Computed values

r2SCAN run on K2CmF6 (Immm, orthorhombic) finished: total magnetic moment = 6 μB per formula unit, magnetic polarization J = 0.47 T
r²SCAN+rVV10 run on Tl3CmS3 (P21/m, monoclinic) finished: total magnetic moment = 0.00 μB per formula unit